DFT results

the clean InP(110) surface with an adsorbed Ru_2 cluster (lowest-energy motif found, surface reactions not excluded) was studied in HSE06+D3(BJ)//r2SCAN+rVV10 (remark: the same calculation in r2SCAN+rVV10 missed its lab check; an atom lies within the surface; may include a change of the surface itself; it reacts with the surface, and a lower structure may well be missing), where its binding energy per atom relative to isolated adatoms (positive = bound) equals 0.84 eV.
A vanadium-on-Si substitution in quartz (SiO₂) [P3₂21, trigonal] (q = 0, S = 1/2, approximately C2 symmetry) was studied in HSE06, where its net unpaired spin on all oxygen atoms combined equals 0.07 electrons, its net unpaired spin on all silicon atoms combined equals 0.01 electrons and its net unpaired spin on all vanadium atoms combined equals 0.92 electrons.
An In atom (bonded to 4 O and 1 H; to 6 O without the defect; 1.83 Å from the defect) at interstitial H (charge -1; as H on metal; nearest metals Ga at 1.8 Å, In at 1.8 Å, In at 2.9 Å, Ga at 3.0 Å and Ga at 3.3 Å) in amorphous oxide of In and Ga in the atomic ratio 2:1 was studied in LAK on r2SCAN geometries (remark: such values missed their lab check, which had only other elements; a learned potential made the glass; usually not the lowest form at this charge), where its quadrupole coupling constant C_Q of ¹¹⁵In equals -190 MHz.
Within B2GP-PLYP-D3(BJ)//ωB97X-D3(BJ), gaseous SeBr2 (name: selenium dibromide) (remark: not checked against measurements) is found to have a vertical ionisation energy (VIE) of 8.94 eV, an ionization energy (adiabatic) of 8.89 eV, an EA_v of 1.09 eV, an adiabatic electron affinity (AEA) of 2.50 eV and a negative-ion vertical detachment energy of 3.61 eV.
Within LDA, Ti-doped tetragonal ZrO₂ (P42/nmc) with 6.25% of the cation sites substituted (epitaxially strained to the (001) plane of the polar phase at -3% biaxial strain, in its own lowest-energy orientation, single Zr₃₀Ti₂O₆₄ SQS) (remark: not checked against measurements) is found to have a calculated electronic band gap (counting any defect levels) of 3.34 eV.
Within r2SCAN+rVV10, Cr(CO)6 adsorbed on Ru(0001), with a quarter layer of O in hcp hollows (2×2) (coverage 0.99 per nm², intact) (remark: at best metastable, as a reacted form is lower in r2SCAN+rVV10) is found to have a shortest bond length between an Cr atom of the adsorbate and an Ru atom of the surface of 2.73 Å, a shortest bond length between an C atom of the adsorbate and an Ru atom of the surface of 2.19 Å, a shortest bond length between an O atom of the adsorbate and an Ru atom of the surface of 2.12 Å, a largest Δd(C-O) on adsorption of 0.099 Å and a largest Δd(Cr-C) on adsorption of 0.080 Å.
Within r2SCAN+rVV10, hydroxylated wurtzite ZnO(0001) with 5.6 bridging OH per nm², after replacing 1.8 OH per nm² by Cl (1.08 nm^2 surface supercell) (remark: a rebuilt layer, which a real surface needn't reach; the polar slab has an unscreened field) is found to have a highest occupied energy level in the top half of the slab with respect to vacuum of -5.61 eV and a vacuum-referenced CBM projected on the upper half of the slab of -3.96 eV.
the I + Ba system (two neutral atoms in free space) (lowest electronic state found, relative to the separated-atom limit) was studied in scalar-relativistic r2SCAN (remark: not checked against measurements), where its energy relative to the separated atoms at R = 1.4 Å equals 85.21 eV, its energy relative to the separated atoms at R = 1.5 Å equals 61.20 eV, its energy relative to the separated atoms at R = 1.6 Å equals 44.36 eV, its energy relative to the separated atoms at R = 1.8 Å equals 22.15 eV, its energy relative to the separated atoms at R = 2 Å equals 9.486 eV and its energy relative to the separated atoms at R = 2.2 Å equals 2.700 eV.
Within PBE0-D3(BJ)//ωB97X-D3(BJ), the dissociative (e,2e) ionization of gas-phase CF₃CF₂CH₃ to CH₃⁺ and neutral C₂F₅ (parent molecule: 1,1,1,2,2-pentafluoropropane) is found to have a 0 K thermochemical threshold energy of 14.06 eV.
A surface Mg atom (bonded to 5 O, and to S of the adsorbate; 0.1 Å above the adsorbate-free surface's top heavy atom) beside reacted H2S (split into SH (on Mg) and H (on O)) on clean MgO(100) (adsorbate coverage of 0.71 per nm²) was studied in r2SCAN ΔSCF on r2SCAN+rVV10 geometries (remark: its lab check passed, but had no case like this; other products may be lower), where its Mg 2p3/2 relative binding energy (substrate line set to zero) equals 0.55 eV, its initial-state contribution to the Mg 2p3/2 core-level shift relative to the substrate peak equals 0.43 eV and its screening component of the substrate-referenced magnesium 2p3/2 binding-energy shift equals 0.12 eV.
Zr migration by the vacancy mechanism in beta-Ga2O3 [C2/m] (path: the lowest for long-range travel along one line, on Ga's site, paired with a vacancy of Ga, charge -2) was studied in PBEsol (remark: depends on the cell's size; a rival form or path lies close; not checked against measurements), where its ΔVm (> 0 if the migration barrier rises under compression) equals 0.7 Å3, its dE_m/dε for in-plane biaxial strain, (001) plane (ε > 0 in tension) equals 134 meV/% and its strain derivative of the migration barrier for uniaxial stress along [100] (tensile strain positive) equals 96 meV/%.
wurtzite GaN co-doped with Mg (6.25% of cation sites) and W (2.08% of cation sites) (fully relaxed, single Ga₄₄Mg₃WN₄₈ SQS) was studied in PBEsol (remark: not checked against measurements), where its static relative permittivity εr normal to c at constant strain equals 10.57 and its static k value along c at fixed strain equals 12.01.
Within r2SCAN+rVV10, zincblende Al₀.₇₅Sc₀.₂₅N with 8.33% of the cations replaced by Hf and 8.33% of the anions by C (fully relaxed, single Al₃₂Sc₁₂Hf₄C₄N₄₄ SQS) is found to have an average Bader charge of Al of 2.47 e, an average Bader charge of Sc of 1.86 e, an average Bader charge of Hf of 2.15 e, an average Bader charge of N of -2.27 e and an average Bader charge of C of -2.55 e.
An O atom (bonded to 2 In and 2 Zn; 2.53 Å from the defect) at an O vacancy (charge 0; the missing O was bonded to 2 In and 2 Zn; nearest metals In at 1.6 Å, In at 1.9 Å, Zn at 2.4 Å, Zn at 3.1 Å and Ga at 3.6 Å) in underdense amorphous InGaZnO₄ of density 5.53 g/cm³ was studied in r2SCAN (remark: not checked against measurements; a learned potential made the glass; with the core hole its sign may differ), where its initial-state O 1s core-level binding energy shift relative to the O average in the defect-free film equals -0.01 eV and its O 1s binding energy shift in the initial-state approximation, relative to the same atom without the defect equals 0.09 eV.
Within r2SCAN+rVV10, CpH adsorbed on bare RuAl(110) (associative (non-dissociative) adsorption at 1.00 nm⁻²) is found to have a shortest bond length between an C atom of the adsorbate and an Ru atom of the surface of 2.19 Å and a largest change in C–C bond distance upon adsorption of 0.087 Å.
Within LAK on r2SCAN geometries, an O atom (bonded to 1 In and 2 Ga; 3.41 Å from the defect) at an O vacancy holding two H (charge 0; as two H on metals; the missing O was bonded to 2 Ga and 1 Zn; nearest metals Ga at 1.9 Å, Zn at 1.9 Å, Ga at 2.2 Å, Ga at 2.8 Å and In at 3.6 Å) in amorphous In-Ga-Zn oxide (In:Ga:Zn = 2:1:1) (remark: such values missed their lab check; a learned potential made the glass; includes a lasting rearrangement of the glass) is found to have a ¹⁷O C_Q of 4.94 MHz.
Within ωB97M-V//PBE0-D3(BJ), the gas-phase reaction Al(nPr)Cl2 → AlCl2 + nPr (remark: not checked against measurements) is found to have a ΔH_diss(298 K) of the bond of 339.9 kJ mol⁻¹, a G(products) − G(reactants) at 298 K and 1 bar of 287 kJ mol⁻¹, a G(products) − G(reactants) at 500 K and 1 bar of 249 kJ mol⁻¹ and a G(products) − G(reactants) at 700 K and 1 bar of 211 kJ mol⁻¹.
The complex formed by a H interstitial defect and a vacancy on the Ga sublattice in CuAu-I ordered In₀.₅Ga₀.₅As (In and Ga in alternate (001) planes (the real alloy is mostly random), charge -2, atom: As with 1 H at 1.51 Å, 1 Ga at 2.46 Å and 2 In at 2.62 Å, 1.5 Å from the defect) was studied in PBEsol ΔSCF on r2SCAN geometries (remark: such values missed their lab check; one k-point can split like atoms by about 0.3 eV; less sure, as charge may have moved towards the hole), where its As 3d core-level shift (CLS) referenced to the ideal bulk crystal equals -0.08 eV.
Within BEEF-vdW on rescaled rev-vdW-DF2 geometries, As in place of one Si atom 2.3 Å below the Mo/Si-terminated tetragonal MoSi2(110) surface (remark: the same calculation in rev-vdW-DF2 missed its lab check on pure metals) is found to have a substitutional incorporation energy (As source: gaseous AsH₃ minus 3/2 H₂, Si sink: crystalline Si) of 0.15 eV and an E_segr from a like site at 4.5 Å depth to this site (negative if exothermic) of -0.03 eV.
CN(ads) on CH₃C-precovered Rh(111) with a CH₃C areal density of 5.0 × 10^14 cm⁻² (cell cross-section 1.01 nm^2) was studied in RPBE//rev-vdW-DF2 (remark: the same calculation in rev-vdW-DF2 missed its lab check on clean surfaces), where its formation energy E_f with respect to gaseous CH₄, NH₃ and H₂ equals 2.70 eV and its ΔΔE_ads vs. clean surface (positive = weaker binding) equals -0.13 eV.
Within HSE06-D3(BJ)//r2SCAN+rVV10, the reaction C2H3O2* + H2 → AcOH + H* at a full inhibitor layer of acetic acid (bound by AcOH + OH* → C2H3O2* + H2O; 4.1 per nm²) on amorphous TiO2 with 4.1 OH per nm² (1.46 nm² cell) (remark: r2SCAN+rVV10 missed its lab check on layers' densities and losses; one patch of a glass that a learned potential made) is found to have a ΔE, separated reactants → adsorbed products of 0.91 eV, a reaction energy including product desorption, relative to the separated reactants of 2.08 eV and a desorption energy E_des of the gas-phase product of 1.18 eV.
Within DD-r2SCAN, the complex formed by a N-on-O substitution and a F-on-O substitution in monoclinic ZrO₂ [P2₁/c, monoclinic] (ground-state configuration in each charge state) (remark: the supercell may bias an open shell's anisotropy; unreliable, as a carrier is only weakly bound; not checked against measurements) is found to have a lowest principal value of the elastic dipole tensor for q = -1, EF = E_VBM (positive = expansive) of 2.5 eV, an intermediate principal double-force moment of the defect (elastic dipole, positive = expansive), charge -1, Fermi level at the top of the valence band of 2.9 eV and a largest principal value of the elastic dipole tensor in charge state -1 with the Fermi level at the VBM (positive for lattice expansion) of 10.0 eV.
cyclo[CH(SiI)CHCHCHCH] adsorbed on Co/Si-terminated CoSi(100) was studied in rev-vdW-DF2, where its closest I(ads)–Co(surf) contact equals 2.64 Å, its closest Si(ads)–Co(surf) contact equals 2.20 Å, its d_min(Si_ads-Si_surf) equals 2.65 Å, its closest C(ads)–Si(surf) contact equals 1.97 Å, its closest C(ads)–Co(surf) contact equals 2.03 Å and its I–Si bond distance in the adsorbate equals 2.71 Å.
Within RPBE ΔSCF on r2SCAN+rVV10 geometries, a surface Mo atom (bonded to 10 Mo, and to Hf of the adsorbate; level with the adsorbate-free surface's top heavy atom) beside the adsorbed product of the step HfCl4 → HfCl3* + Cl* on clean (110) surface of molybdenum (adsorbate coverage of 0.89 per nm²) (remark: its lab check passed, but had no case like this; the product may have lower forms) is found to have a Mo 3d5/2 core-level binding energy relative to EF (calibrated against one experimental peak) of 227.50 eV and a Mo 3d5/2 relative binding energy (substrate line set to zero) of -0.39 eV.